Calculated properties

formula; symmetry; system; theory; remark; quadrupole interaction constant eQV_zz/h for zirconium-91 [MHz]
baddeleyite (ZrO₂); -; complex of a tantalum atom occupying a zirconium lattice site and interstitial hydrogen, charge +1, spin 1/2, about C1 symmetry, nucleus: Zr with 7 O at 2.05 to 2.25 Å, 3.4 Å from the atom with the most spin; DD-PBE0 on HSE06 geometries; "not checked against measurements; this charge is never the stable one"; -25.2
HfZrO4; Pc; F on O's site next to Ta on Hf's site, polar orthorhombic phase, Hf and Zr in alternate (001) planes, charge -1, spin 1/2, on the O site with 2 Hf and 2 Zr at a mean 2.19 Å, about C1 symmetry, nucleus: Zr with 7 O at 2.04 to 2.31 Å, 3.17 Å from the atom with the most spin; DD-PBE0 on HSE06 geometries; "not checked against measurements; this charge is never the stable one"; -25.7